DFT results

| formula | case | functional | remark | result |
|---|---|---|---|---|
| amorphous InGaZnO4 (cooled at 270 K/ps) | Zn atom (bonded to 4 O at 1.91 to 2.12 Å), defect-free, quenched sample 1 | r²SCAN with semicore states | such values missed their lab check; a learned potential made the glass | ⁶⁷Zn quadrupolar coupling constant C_Q -21.6 MHz |
| Ni_2 on the (101) face of α-cristobalite SiO2, single silanol number 4.9 OH/nm² | lowest-lying isomer found, unreacted with the support | HSE06+D3(BJ)//r²SCAN+rVV10 | the same calculation in r2SCAN+rVV10 missed its lab check; rests on an intact structure that is metastable against reacting with the surface | energy gain per atom on clustering of isolated adatoms (positive if clustering is favorable) 0.85 eV; energy to remove one atom from the cluster as an isolated adatom 1.69 eV; binding energy per atom relative to free atoms (positive = bound) 1.50 eV |